First-principles data

| formula | symmetry | system | method | remark | formation energy [eV/atom] | experiment |
|---|---|---|---|---|---|---|
| ZnGeN<sub>2</sub> | No. 160 | - | optB88-vdW | - | -0.11 | - |
| copper iron fluoride CuFe<sub>2</sub>F<sub>6</sub> | No. 136 | - | PBE+U | - | -2.33 | - |
| zirconium silver silicide ZrAgSi<sub>2</sub> | No. 129 | - | PET-OMAD-S (machine-learned potential) | - | -0.47 | - |
| Al6P3As2Sb | Cm | - | r2SCAN+D3(BJ) | doubtful: it includes the strain energy of another functional's geometry | -0.56 | - |
| Na<sub>2</sub>AgSbO<sub>4</sub> | No. 187 | - | GGA-PBE | - | -0.98 | - |
| Ca4V2O7 | Cmce | - | PBE+U | - | -2.94 | - |
| Sn3GeO4 | Cm | - | DFT-LDA | doubtful: it includes the strain energy of another functional's geometry | -1.46 | - |
| tantalum carbide Ta<sub>2</sub>C | No. 227 | - | GGA-PBEsol | - | -0.51 | Ta2C (P-3m1): formation enthalpy -203 kJ/mol (298 K) |
| CoAgCu | Imm2 | - | GGA-PBEsol | - | 0.36 | - |
| Pd<sub>6</sub>GeSi<sub>2</sub> | No. 174 | - | revPBE | doubtful: it includes the strain energy of another functional's geometry | -0.60 | - |
| Ti3CN2 | C2/m | - | PET-OMat-S (machine-learned potential) | - | -1.51 | - |
| TaVS<sub>2</sub>Se<sub>2</sub> | No. 156 | - | DFT-LDA | doubtful: it includes the strain energy of another functional's geometry | -0.93 | - |
| hafnium platinum zirconium telluride HfPtZr<sub>2</sub>Te<sub>8</sub> | - | 2D form | GGA-PBE | - | -0.65 | - |
| ordered Zr<sub>0.5</sub>Ti<sub>0.5</sub>S<sub>2</sub> | No. 164 | - | PBE+D3(BJ) | - | -1.50 | - |
| BaHgF<sub>2</sub>Cl<sub>2</sub> | No. 166 | - | GGA-PBEsol | - | -1.92 | - |
| Ba<sub>2</sub>AsTaO<sub>6</sub> | No. 123 | - | GGA-PBEsol | - | -2.60 | - |
| Ta2Si4C3Ge3 | P3m1 | - | rSCAN | doubtful: it includes the strain energy of another functional's geometry | 0.24 | - |
| CoCu2 | I4/mmm | - | MACE-MPA-0 (machine-learned potential) | - | 0.13 | - |
| iridium telluride IrTe<sub>2</sub> | No. 164 | - | DFT-LDA | - | -0.19 | - |
| baddeleyite-type NbNO | No. 14 | - | GGA-PBEsol | - | -1.92 | - |
| SnZnSeTe | R3m | - | PBE+D3(BJ) | - | -0.26 | - |
| Sr₂SnRuO₆ | I4/m, No. 87 | - | LAK | doubtful: it includes the strain energy of another functional's geometry | -2.33 | - |
| ordered Ga<sub>0.5</sub>Al<sub>0.5</sub>As | No. 216 | - | MACE-MPA-0 (machine-learned potential) | - | -0.42 | - |
| TaC | P63/mmc | - | r²SCAN | - | -0.58 | TaC (Fm-3m): formation enthalpy -34 kcal/mol (298 K) |
| InGaPSb | No. 25 | - | SCAN | doubtful: it includes the strain energy of another functional's geometry | -0.19 | - |
| zirconium nitride Zr<sub>2</sub>N | No. 136 | - | r²SCAN | - | -1.42 | - |
| barium zirconium hafnium oxide Ba<sub>2</sub>ZrHfO<sub>6</sub> | No. 123 | - | GGA-PBEsol | - | -3.40 | - |
| Co<sub>2</sub>Ni<sub>3</sub>Cu<sub>2</sub> intermetallic | No. 8 | - | r²SCAN | doubtful: it includes the strain energy of another functional's geometry | 0.06 | - |
| Pd<sub>4</sub>Ag<sub>5</sub>Sn<sub>3</sub> intermetallic | No. 156 | - | GGA-PBEsol | - | -0.24 | - |
| molybdenum rhenium selenide MoReSe<sub>4</sub> | No. 187 | - | vdW-DF-cx | - | -0.38 | - |
| TiNbN2 | P4/mmm | - | PET-OMat-S (machine-learned potential) | - | -1.33 | - |
| Al<sub>4</sub>P<sub>3</sub>N | No. 215 | - | GGA-PBEsol | - | -0.64 | - |